YPb2BiO6 (C2/m) by DFT (PBEsol) => calculated VBM–CBM gap 1.35 eV
CoGeSTe (Cm) by PBEsol+DMFT => calculated VBM–CBM gap 0.00 eV
ordered MgTe0.75S0.25 (Cm) by HSE06 hybrid DFT => calculated VBM–CBM gap 2.72 eV
ordered In0.25Al0.75N (Pm) by r2SCAN meta-GGA => calculated VBM–CBM gap 2.62 eV
Sn3S2Se4 (P3m1), under uniaxial strain of -0.5% in the [0001] direction by HSE06+D3(BJ) => calculated VBM–CBM gap 1.36 eV
ordered GeS0.5Se0.25Te0.25 (Cm), under 1.5 GPa pressure by WC (remark: doubtful: the gap is so narrow that the bands may be crossed or inverted) => calculated VBM–CBM gap 0.11 eV
Mg6SO3Se2 (P1) by HSE06 hybrid DFT => calculated VBM–CBM gap 2.75 eV
TaRh (P4/mmm) by PBEsol+SOC => calculated VBM–CBM gap 0.00 eV [expt.: TaRh (phase not stated): band gap 0 eV (a metal, no gap)]
Mg4NiRh (Cmmm), under biaxial strain of -1% in the (010) plane by HSE06 hybrid DFT => calculated VBM–CBM gap 0.00 eV
Mg2V2O7 (P-1), under uniaxial strain of -0.8% in the [100] direction by HISS => calculated VBM–CBM gap 5.03 eV
Sr2AlTaO6 (R-3), on the lattice of Ca2AlTaO6 by DFT (PBEsol) => calculated VBM–CBM gap 3.84 eV
WInAl2 (I4/mmm) by HSE06 hybrid DFT => calculated VBM–CBM gap 0.00 eV
ordered Sn0.25Ge0.75Se0.75Te0.25 (Pm), under biaxial strain of -1.6% in the (001) plane by HSE06 hybrid DFT => calculated VBM–CBM gap 0.72 eV
ordered ZnSe0.25Te0.75 (Amm2) by MS2 => calculated VBM–CBM gap 0.98 eV
CsYZnSe3 (Cmcm) by DFT (PBEsol) => calculated VBM–CBM gap 2.06 eV [expt.: band gap 2.41 eV (orthorhombic, single crystal, (010) face)]
Mg2SeI2 (P-3m1), on the lattice of Mg2SeBr2 by RS-DDH => calculated VBM–CBM gap 3.39 eV